First-principles data

CaRuIr2Ga4 (space group R-3m)
functional: r2SCAN meta-GGA
elastic shear modulus: 59.9 GPa
E-modulus: 153 GPa
Poisson's ratio σ: 0.27
ρ_calc: 9.98 g/cc
bulk modulus: 102 GPa
universal anisotropy index (5G_V/GR + KV/KR − 6): 1.4